Computed values

formula, symmetry, system, theory, remark, result
TiSi2, Cmcm, "randomly placed interstitial O atoms, 3.0 per 100 lattice sites", LDA on PBEsol geometries, the interstitials may not be on their most stable site, energy change per interstitial if started instead on the site found by a later DFT search -0.18 eV
Ag at the Σ13 (314̄0)[0001] symmetric tilt grain boundary in hcp Ru, -, "most stable site, one solute atom per 0.83 nm²", r2SCAN, -, solute-to-nearest-Ru distance for the Ag solute 2.72 angstrom; net atomic charge of the Ag solute (Bader) -0.05 e; Ag solute Voronoi volume 16.7 Å^3
"F-adsorbed GaAs(110) (θ = 4.4 F/nm², initially adsorbate-free surface)", -, 1.35 nm² cell, HSE06//r²SCAN+rVV10, "a rebuilt layer, which a real surface needn't reach; r2SCAN+rVV10 missed its lab check on level shifts", "energy of the highest occupied electronic state in the slab's upper half, with the vacuum level at zero -6.33 eV; conduction band edge of the slab's upper half on the absolute (vacuum) scale -4.51 eV"
interstitial H near the HfO₂–InAs(001) interface (In-terminated InAs), -, "1.3 Å into the InAs from interface 1, the upper cation-terminated (001) face of InAs against HfO2, bonded to 1 O at charge +1, bonded to 1 O at charge -1", HSE06, one site in one model, "total spin moment in charge state 0 1 Bohr magnetons; nearest-neighbor distance of the H atom, to As, charge state 0 1.551 angstrom; IAO atomic charge of H for the defect in charge state 0 -0.02 e; peak single-atom spin from Hirshfeld population analysis, on In, in the 0 charge state 0.32 Bohr magnetons"
[Pt(C₆H₅N₃)(OH)₄(H₂O)]⁰(aq), -, "octahedral, singlet, ligand bound by 1 ring N, protonated at ring N; ligand, in any protonation state: benzotriazole", ωB97M-V/SMD//B3LYP-D4 with no outer waters, -, Wiberg bond index (WBI) for Pt–N(ligand ring) 0.38; Pt–OH Wiberg bond index (min) 0.46; Pt–OH Wiberg bond order (highest value) 0.61; Pt–OH₂ bond order (Wiberg) 0.27
beta-Ga₂O₃, C2/m, "complex formed by beryllium replacing gallium and hafnium replacing gallium, charge +1, spin 1/2, on the Ga site with 4 O at a mean 1.84 Å and the Ga site with 6 O at a mean 2.00 Å, about C1 symmetry, nucleus: O with 1 Be at 1.87 Å and 2 Ga at 2.11 Å, with the most spin", PBEsol on HSE06 geometries, -, "¹⁷O hyperfine coupling (A_xx + A_yy + A_zz)/3 -26.9 MHz; axial component of the ¹⁷O hyperfine tensor, (A∥ − A_iso)/2 -96.0 MHz; ¹⁷O quadrupole coupling constant -8.63 MHz; Voronoi spin population of the atom 0.663 electrons"
tetragonal NbAl₃, I4/mmm, "platinum replacing aluminum, the lowest of the inequivalent sites, rich limits set by the pure elements or spontaneous vacancies, ignoring other compounds", optB86b-vdW on r²SCAN geometries, not checked against measurements, "Pt impurity formation energy in the Nb-rich limit, referenced to bulk Pt -1.21 eV; Pt impurity formation energy in the Al-rich limit, referenced to bulk Pt -0.65 eV"
insertion reaction HfI₄ + SiF₂ → Hf(SiF₂I)I₃ in the gas phase, -, -, ωB97X-D3(BJ), the bond is only partly broken in the product, ΔS of reaction at 1 bar and 298 K -150.2 J/(mol K); zero-point energy correction to the reaction enthalpy 5.4 kJ mol⁻¹
reaction H₂* → 2 H* on Al-terminated Al₃Ta(110) precovered with 6.5 I per nm², -, 1.4 nm² cell, optB88-vdW//rev-vdW-DF2, not checked against measurements; the surface itself rearranges; the layer rearranges into a lower form than its reference; the layer has a lower arrangement that the search missed, ΔE of reaction with adsorbates at infinite separation -0.17 eV
intermediate in the gas-phase ligand-exchange reaction Zr(C₂H₅)Cl₃ + Zn(C₂H₅)₂ → Zr(C₂H₅)₂Cl₂ + Zn(C₂H₅)Cl, -, "singlet, with both the old and the new bonds, off the path", PBE0-D3(BJ)//ωB97X-D3(BJ), not checked against measurements, enthalpy change from the free reactants at 298 K -46.3 kJ mol⁻¹
near-interface Si-O bond in monoclinic HfO₂(001) on a-SiO₂, -, "0.6 Å into the amorphous SiO2 from interface 1, total charge 0, reaction: Si-O + HCl → Si-Cl + H-O", HISS, one path at one site in one model; the bonds that change differ from those named; an end point may not be fully relaxed; not checked against measurements, "E_a,fwd 2.30 eV; reverse barrier 0.84 eV; reaction energy 1.45 eV"
amorphous Al2SiO5, -, "reaction Al-O + HCl → Al-Cl + H-O of one molecule with one Al-O bond, at one 1.81 Å bond picked as typical, with the attacked Al bonded to 4 O, and the leaving O to 1 Si and 2 Al at angles of 112° and 122° to the bond", rev-vdW-DF2 on r²SCAN+rVV10 geometries, "barely checked against measurements; a learned potential made the glass; other bonds change too; probably about 0.2 eV too low, to judge by coupled cluster on molecules; the search is unsure in glasses with a metal", transition-state energy relative to the gas-phase molecule and pristine glass 1.90 eV
wurtzite GaN, P6₃mc, "complex formed by boron replacing gallium and calcium replacing gallium, in its lowest form at each charge", HSE06, not checked against measurements, "formation energy change ΔE_form at the VBM for defect charge -1 and a -1.5% hydrostatic change in cell volume 35 meV; formation energy change ΔE_form at the VBM for defect charge -1 and a +1.5% hydrostatic change in cell volume -48 meV; formation enthalpy change of the defect in charge state -1 with +2% equibiaxial strain in the (001) plane, Fermi energy at the valence-band edge -446 meV; formation enthalpy change of the defect in charge state -1 with uniaxial loading along [100] to -1% strain, preferred orientation, Fermi energy at the valence-band edge -99 meV; formation enthalpy change of the defect in charge state -1 with uniaxial loading along [100] to +1% strain, preferred orientation, Fermi energy at the valence-band edge -133 meV"
the reaction Ru(acac)2(CO)2* + H* → Ru(acac)(CO)2* + Hacac* on Al/Ru-terminated RuAl(110), -, "Hacac: acetylacetone (enol), acac: acetylacetonate", rev-vdW-DF2, "this method missed its lab check; the saddle is only one stage's, and another may be higher; DFT didn't follow the whole path", ΔE‡ from the separately adsorbed reactants 2.20 eV
"rutile TiO₂, clean (110) surface", -, "ordered monolayer of the phosphonic acid C11H25O3P (R-PO(OH)2 → RPO3H* + H*, R = undecyl, H* on a surface anion), 2.61 molecules per nm², 1 per cell", BEEF-vdW on rev-vdW-DF2 geometries, not checked against measurements; sensitive to the slab's thickness, SAM formation energy per molecule vs the unfunctionalized surface and gas-phase precursor (negative if exothermic) -2.60 eV
α-quartz SiO₂, -, "complex formed by sulfur replacing oxygen and zirconium replacing silicon, charge +3, spin 1/2, about C1 symmetry, nucleus: S with 1 O at 1.58 Å and 1 Si at 2.34 Å, part of the defect and with the most spin", HSE06, the isotropic part lacks core polarization, ³³S Fermi contact hyperfine coupling 35.4 MHz; b(³³S) [A∥ = a + 2b] 80.6 MHz